{"formula": "Ag₂ZnSiTe₄", "sg": "I4̄", "xc": "the study of doping limits (r2SCAN, against HSE06's band edges)", "n-type Fermi-level pinning position below the conduction band edge [eV]": 0.76, "EF − EV at the p-type doping limit [eV]": -0.05}
{"formula": "stannite Cu₂CdGeS₄", "xc": "the study of doping limits (r2SCAN+rVV10, against HSE06's band edges)", "n-type Fermi-level pinning position below the conduction band edge [eV]": 0.61, "EF − EV at the p-type doping limit [eV]": 0.13, "lower of the two doping limits, each measured into the gap from its band edge [eV]": 0.13}
{"formula": "La₂B₄O₉", "sg": "P1̄", "xc": "the study of doping limits (r2SCAN, against HSE06's band edges)", "n-type Fermi-level pinning position below the conduction band edge [eV]": 1.60}
{"formula": "TeSO₄", "sg": "Cc", "xc": "the study of doping limits (r2SCAN+rVV10, against HSE06's band edges)", "n-type Fermi-level pinning position below the conduction band edge [eV]": 1.80}
{"formula": "Zn₃P₂S₈", "sg": "P4̄n2", "xc": "the study of doping limits (r2SCAN, against HSE06's band edges)", "n-type Fermi-level pinning position below the conduction band edge [eV]": 1.67, "EF − EV at the p-type doping limit [eV]": 0.64, "higher of the two doping limits, each measured into the gap from its band edge [eV]": 1.67}
{"formula": "Mo₂Te₃Se", "sg": "P3m1", "xc": "the study of doping limits (r2SCAN+rVV10, against HSE06's band edges)", "n-type Fermi-level pinning position below the conduction band edge [eV]": -0.99}
{"formula": "1:2 ordered perovskite Ba₃ZnTa₂O₉", "xc": "the study of doping limits (r2SCAN, against HSE06's band edges)", "n-type Fermi-level pinning position below the conduction band edge [eV]": 0.73, "EF − EV at the p-type doping limit [eV]": 1.60}
{"formula": "CsCu₂TaSe₄", "sg": "Ama2", "xc": "the study of doping limits (r2SCAN+rVV10, against HSE06's band edges)", "n-type Fermi-level pinning position below the conduction band edge [eV]": 0.84, "EF − EV at the p-type doping limit [eV]": -0.33, "lower of the two doping limits, each measured into the gap from its band edge [eV]": -0.33}
{"formula": "enargite-type Cu₃PS₄", "xc": "the study of doping limits (r2SCAN+rVV10, against HSE06's band edges)", "n-type Fermi-level pinning position below the conduction band edge [eV]": 1.05, "EF − EV at the p-type doping limit [eV]": -1.15, "lower of the two doping limits, each measured into the gap from its band edge [eV]": -1.15}
{"formula": "Mg₂Ga₂Se₃S₂", "sg": "P3̄m1", "xc": "the study of doping limits (r2SCAN+rVV10, against HSE06's band edges)", "n-type Fermi-level pinning position below the conduction band edge [eV]": 0.29, "EF − EV at the p-type doping limit [eV]": 0.03, "higher of the two doping limits, each measured into the gap from its band edge [eV]": 0.29}
{"formula": "ScAlO3", "sg": "R-3", "xc": "the study of doping limits (r2SCAN, against HSE06's band edges)", "n-type Fermi-level pinning position below the conduction band edge [eV]": 0.89, "EF − EV at the p-type doping limit [eV]": 1.55}
{"formula": "Ba₂ZnP₂", "sg": "Ibam", "xc": "the study of doping limits (r2SCAN+rVV10, against HSE06's band edges)", "n-type Fermi-level pinning position below the conduction band edge [eV]": 0.07, "EF − EV at the p-type doping limit [eV]": -0.17}
{"formula": "ZnHfN₂", "sg": "P3m1", "xc": "the study of doping limits (r2SCAN, against HSE06's band edges)", "n-type Fermi-level pinning position below the conduction band edge [eV]": 1.101, "EF − EV at the p-type doping limit [eV]": 1.19}
{"formula": "Sb₂SiTe₄", "sg": "R3̄m", "xc": "the study of doping limits (r2SCAN+rVV10, against HSE06's band edges)", "n-type Fermi-level pinning position below the conduction band edge [eV]": 0.824, "EF − EV at the p-type doping limit [eV]": 0.56}
{"formula": "K2Th2Se5", "sg": "Cmce", "xc": "the study of doping limits (r2SCAN+rVV10, against HSE06's band edges)", "n-type Fermi-level pinning position below the conduction band edge [eV]": -0.83}
{"formula": "In₂SnTe", "sg": "I4̄2d", "xc": "the study of doping limits (r2SCAN+rVV10, against HSE06's band edges)", "n-type Fermi-level pinning position below the conduction band edge [eV]": -0.421, "EF − EV at the p-type doping limit [eV]": 0.09}
{"formula": "Ga2AlAsTe3", "sg": "Cm", "xc": "the study of doping limits (r2SCAN, against HSE06's band edges)", "n-type Fermi-level pinning position below the conduction band edge [eV]": 0.12}
{"formula": "Y3ScO6", "sg": "Ia-3", "xc": "the study of doping limits (r2SCAN, against HSE06's band edges)", "n-type Fermi-level pinning position below the conduction band edge [eV]": -0.11, "EF − EV at the p-type doping limit [eV]": 0.71}
{"formula": "orthorhombic Bi₂SiO₅", "sg": "Cmc2₁", "xc": "the study of doping limits (r2SCAN, against HSE06's band edges)", "n-type Fermi-level pinning position below the conduction band edge [eV]": 0.69}
{"formula": "wurtzite ZnS", "xc": "the study of doping limits (r2SCAN, against HSE06's band edges)", "n-type Fermi-level pinning position below the conduction band edge [eV]": 0.20, "EF − EV at the p-type doping limit [eV]": -0.45, "higher of the two doping limits, each measured into the gap from its band edge [eV]": 0.20}
{"formula": "Ga₄GeAs₂Te", "sg": "I4̄2m", "xc": "the study of doping limits (r2SCAN+rVV10, against HSE06's band edges)", "n-type Fermi-level pinning position below the conduction band edge [eV]": 0.51, "EF − EV at the p-type doping limit [eV]": 0.11}
{"formula": "Sc2Ge2O7", "sg": "Fd-3m", "xc": "the study of doping limits (r2SCAN, against HSE06's band edges)", "n-type Fermi-level pinning position below the conduction band edge [eV]": 1.69, "EF − EV at the p-type doping limit [eV]": 1.53, "lower of the two doping limits, each measured into the gap from its band edge [eV]": 1.53}
{"formula": "SrAg₂SnS₄", "sg": "I222", "xc": "the study of doping limits (r2SCAN, against HSE06's band edges)", "n-type Fermi-level pinning position below the conduction band edge [eV]": 0.74, "EF − EV at the p-type doping limit [eV]": -0.97}
{"formula": "Te₂SeO₇", "sg": "Pmn2₁", "xc": "the study of doping limits (r2SCAN+rVV10, against HSE06's band edges)", "n-type Fermi-level pinning position below the conduction band edge [eV]": 2.10, "EF − EV at the p-type doping limit [eV]": 0.91}
{"formula": "La₂Ti₃O₉", "sg": "C2/m", "xc": "the study of doping limits (r2SCAN, against HSE06's band edges)", "n-type Fermi-level pinning position below the conduction band edge [eV]": -0.01, "EF − EV at the p-type doping limit [eV]": 2.21}
{"formula": "fergusonite YNbO4", "sg": "C2/c", "xc": "the study of doping limits (r2SCAN, against HSE06's band edges)", "n-type Fermi-level pinning position below the conduction band edge [eV]": 0.43, "EF − EV at the p-type doping limit [eV]": 1.25}
{"formula": "AgGe₁₂Si₁₆As₃", "sg": "P1", "xc": "the study of doping limits (r2SCAN, against HSE06's band edges)", "n-type Fermi-level pinning position below the conduction band edge [eV]": 0.85, "EF − EV at the p-type doping limit [eV]": 0.34}
{"formula": "CuGaGeTe4", "sg": "I-4", "xc": "the study of doping limits (r2SCAN+rVV10, against HSE06's band edges)", "n-type Fermi-level pinning position below the conduction band edge [eV]": 0.17, "EF − EV at the p-type doping limit [eV]": 0.05}
{"formula": "lead-tin yellow type I (Pb₂SnO₄)", "sg": "P4₂/mbc", "xc": "the study of doping limits (r2SCAN, against HSE06's band edges)", "n-type Fermi-level pinning position below the conduction band edge [eV]": -0.10, "EF − EV at the p-type doping limit [eV]": 0.13}
{"formula": "CdGeN2", "sg": "Pna21", "xc": "the study of doping limits (r2SCAN, against HSE06's band edges)", "n-type Fermi-level pinning position below the conduction band edge [eV]": -1.15, "EF − EV at the p-type doping limit [eV]": 1.43, "lower of the two doping limits, each measured into the gap from its band edge [eV]": -1.15}
{"formula": "LaNd₃Ga₄O₁₂", "sg": "Pm", "xc": "the study of doping limits (r2SCAN, against HSE06's band edges)", "n-type Fermi-level pinning position below the conduction band edge [eV]": 1.09, "EF − EV at the p-type doping limit [eV]": 1.15}
{"formula": "Pb₂GeTeSe₂", "sg": "P3m1", "xc": "the study of doping limits (r2SCAN+rVV10, against HSE06's band edges)", "n-type Fermi-level pinning position below the conduction band edge [eV]": 0.38, "EF − EV at the p-type doping limit [eV]": -0.04}